First-principles data

We ran r2SCANh on scheelite-type MoEuO4 and found that its ΔE_f is -2.7 eV/atom. We ran r²SCAN on InK2Sb (space group Cmcm) and found that its ΔE_f is -0.3 eV/atom. We ran HSE06 on Tl2O3 (space group R-3c) and found that its ΔE_f is -0.6 eV/atom. Measurements on Tl2O3 (Ia-3) find a formation enthalpy of -390 kJ/mol (298 K). When SnS2O6F2 (space group P2_1/c) is calculated with PBE0, the ΔE_f is -1.5 eV/atom. We ran r2SCAN+rVV10 on HgLi2SiTe4 (space group I-42m) and found that its ΔE_f is -0.5 eV/atom. We ran r²SCAN on Nb2Ti2C3 (space group R-3m) and found that its ΔE_f is -0.8 eV/atom. When HfY5N5 (space group C2/m) is calculated with r²SCAN, the ΔE_f is -1.7 eV/atom. When GeAs4Se4 (space group P-3m1) is calculated with r2SCAN+D4, the ΔE_f is -0.1 eV/atom. We ran r2SCANh on Ga2SiSe (space group I-42d) and found that its ΔE_f is -0.3 eV/atom. When Pr2PbO2 (space group I4/mmm) is calculated with r²SCAN, the ΔE_f is -2.6 eV/atom. We ran r²SCAN on Al2GeSe (space group Pna2_1) and found that its ΔE_f is -0.4 eV/atom. When Y3C2 (space group P-3m1) is calculated with r²SCAN, the ΔE_f is -0.4 eV/atom. When BaSb2O6 (space group P-31m) is calculated with HSE06, the ΔE_f is -1.9 eV/atom. We ran r²SCAN on Ga2CdO4 spinel and found that its ΔE_f is -1.9 eV/atom. Experimentally, it has a formation enthalpy of -324.1 kcal/mol (298 K). When TaYGe (space group P4/nmm) is calculated with PBEsol, the ΔE_f is -0.7 eV/atom. When InAs2Te4 (space group R-3m) is calculated with r2SCAN+rVV10, the ΔE_f is -0.1 eV/atom.